DFT results

| Formula | Space group | System | Theory | Result |
|---|---|---|---|---|
| skutterudite SrRu$_{4}$Sb$_{12}$ | - | As replacing Sb, substituted fraction x = 1/24 | r²SCAN | a 9.326 Å; average of the 4 shortest interatomic distances from the doping site 2.690 Å; volume change per atom -0.976 % |
| tetragonal titanium iron platinum antimonide (Ti$_{2}$FePtSb$_{2}$) | #122 | (110)-oriented surface, 8.5 Å thick film | r²SCAN+rVV10 | E$_{vac}$ − E$_{VBM}$ 4.5 eV |